| Compound | Space group | System | Functional | Remark | Result | experiment |
|---|---|---|---|---|---|---|
| Li2H4O2BrI | No. 25 | +1% strain along [001], no Poisson relaxation | PBEsol | without LO-TO splitting | highest zone-center phonon 3368 cm-1 | - |
| Au3Ag | Pmm2 | - | HSE06 | - | density of states within about 0.4 eV of the Fermi level 0.226 states/eV per atom | - |
| HfIrAs | No. 216 | keeping the TiIrAs lattice | PBEsol | - | theoretical smallest direct gap 0.341 eV | - |
| CaGa2S2Te2 | C2 | - | r²SCAN | - | hole mass (harmonic mean over directions) 0.512 m_e | - |
| ordered Sc0.5Ga0.5N | No. 156 | -3% strain applied along the [1-100] axis | PET-MAD-S 1.6 (machine-learned potential) | - | energy relative to the unstrained cell 6.531 meV/atom; uniaxial stress, positive in tension -5.313 GPa | - |
| CsZnAs | P-6m2 | - | PET-OMat-S+D3(BJ) (machine-learned potential) | - | formation energy -0.4 eV/atom | - |
| tetragonal copper nitroprusside (FeCuC5N6O) | - | +2.4% equibiaxial strain in (001), other strain components zero | SevenNet-l3i5+D3(BJ) (machine-learned potential) | - | lowest optical phonon at the zone centre (negative if imaginary) -62.49 cm⁻¹ | - |
| ScPtBi | F-43m | - | r²SCAN | - | Poisson's ratio (Hill average) 0.310; longitudinal speed of sound in a polycrystal 3.982 km/s; transverse speed of sound in a polycrystal 2.089 km/s; elastic Debye temperature 245.2 K | - |
| ZrPdSi | No. 187 | - | PET-OMAD-S (machine-learned potential) | - | bulk modulus 150 GPa | - |
| NaInH4 | Cmcm | - | r²SCAN | - | mean electronic relative permittivity 2.985; long-wavelength refractive index (mean over directions) 1.728 | - |
| Ga3AlAs2Sb2 | No. 160 | -2% strain applied along the [1-100] axis | PBEsol | - | energy relative to the unstrained cell 2.424 meV/atom; uniaxial stress, positive in tension -1.615 GPa | - |
| CdY2Ag | Fm-3m | - | PBEsol | - | formation energy -0.3 eV/atom | - |
| In3B2P3As2 | No. 44 | - | PBEsol | - | lowest optical phonon at the zone centre (negative if imaginary) 37.73 cm⁻¹ | - |
| NaAgTe | No. 129 | - | BEEF-vdW | - | formation energy -0.6 eV/atom | - |
| ZrTaAlC | No. 187 | - | MACE-MPA-0 (machine-learned potential) | without LO-TO splitting | highest zone-center phonon 508 cm-1 | - |
| CsAlH4 (caesium aluminium hydride) | No. 216 | - | r²SCAN | - | volume 21 Å³/atom | - |
| dinickel orthosilicate spinel | - | (110) biaxial strain, ε = +1.6% | HSE06 | - | density 5.239 g/cm³; mean distance to the nearest neighbour 1.778 Å; shortest distance from Si to its first shell of neighbours 1.661 Å; longest distance from Si to its first shell of neighbours 1.663 Å; strain normal to the (110) plane -1.244 % | unstrained Ni2SiO4 (spinel, Fd-3m): density 5.35 g/cm³ |
| BeMg4Se3Te2 | No. 44 | - | HSE06 | doubtful: it includes the strain energy of another functional's geometry | formation energy -1.1 eV/atom | - |
| AgAs3 | No. 166 | - | r²SCAN | - | formation energy 0.2 eV/atom | - |
| Sb3Te2 | No. 166 | - | PBEsol | - | volume 30 Å³/atom | - |
| LuIn3GaN5 | R3m | - | HSE06 | - | density 7.337 g/cm³; mean distance to the nearest neighbour 2.099 Å; lattice constant a 3.480 Å; lattice constant c 42.68 Å; mean distance from the Lu site to its 4 nearest neighbours 2.170 Å | - |
| Zr2PbGeS6Se2 | No. 8 | (100) biaxial strain, ε = +1% | r2SCAN+D3(BJ) | - | lattice constant a 14.09 Å; lattice constant b 3.720 Å; lattice constant c 10.93 Å; density 4.711 g/cm³; mean distance to the nearest neighbour 2.391 Å; shortest distance from Zr to its first shell of neighbours 2.623 Å | - |
| TaTiZnGa | No. 119 | - | PBEsol | without LO-TO splitting | highest zone-center phonon 271 cm-1 | - |
| NbNiGe | No. 186 | keeping the ZrNiGe lattice | r²SCAN | - | density of states within about 0.2 eV of the Fermi level 0.593 states/eV per atom; Drude plasma energy (mean over directions) 2.568 eV; Drude plasma energy (in the basal plane) 1.423 eV; Drude plasma energy (along c) 3.966 eV; resistivity times mean free path, ρλ (mean over directions) 22.67 10⁻¹⁶ Ω m²; resistivity times mean free path, ρλ (in the basal plane) 71.08 10⁻¹⁶ Ω m² | - |
| MoPt4 | No. 87 | - | PBEsol | - | lowest optical phonon at the zone centre (negative if imaginary) 118.8 cm⁻¹ | - |
| wolframite-type gallium orthoniobate | - | - | r²SCAN | - | theoretical band gap 3.6 eV | - |
| CrB-type calcium monosilicide | - | -3% strain applied along the [100] axis | BEEF-vdW | - | density of states within about 0.2 eV of the Fermi level 0.441 states/eV per atom; mean Fermi velocity 3.918 10⁵ m/s; Drude plasma energy (mean over directions) 3.016 eV; resistivity times mean free path, ρλ (mean over directions) 25.63 10⁻¹⁶ Ω m²; energy relative to the unstrained cell 5.732 meV/atom; uniaxial stress, positive in tension -2.514 GPa | - |
| Pt4Si3Ge | Pm | - | optB88-vdW | - | formation energy -0.5 eV/atom | - |
| 2H-SiC | P63mc | +4.5% shear strain between [1-100] and [11-20] | rev-vdW-DF2 | - | theoretical smallest direct gap 3.795 eV | unstrained SiC (3C, F-43m): smallest direct gap 6.0 eV (298 K) |
| HfTiSe3S | C2 | - | HISS | doubtful: it includes the strain energy of another functional's geometry | energy of mixing from HfTiS4 and HfTiSe4 in the C2/c structure 3.945 meV/atom | - |
| InSn | No. 123 | at p = 1 GPa | r²SCAN | without LO-TO splitting | highest zone-center phonon 89 cm-1 | - |
| MgCd4ZnS6 | No. 156 | - | GLLB-SC | - | hole mass (harmonic mean over directions) 0.544 m_e | - |